Simulation summary

formula; symmetry; system; method; remark; isotropic ⁶³Cu hyperfine coupling a [MHz]
alpha-Al2O3; -; complex of aluminum-site gallium and copper in an interstitial position, charge +2, spin 1/2, about C1 symmetry, nucleus: Cu with 6 O at 1.90 to 2.04 Å and 2 Al at 2.24 to 2.25 Å, part of the defect and with the most spin; DD-PBE0 on HSE06 geometries; "transition-metal guests' couplings missed their lab check; much of the isotropic part may be the PAW potential's error; the orbital term is left out, and may be large"; -249
quartz (SiO2); #154; complex of oxygen-site carbon and copper in an interstitial position, charge +2, spin 1/2, about C1 symmetry, nucleus: Cu with 2 O at 1.86 to 1.89 Å and 1 C at 2.11 Å, part of the defect, 2.11 Å from the atom with the most spin; HSE06; "transition-metal guests' couplings missed their lab check; may be spin-contaminated; much of the isotropic part may be the PAW potential's error; the orbital term is left out, and may be large"; 392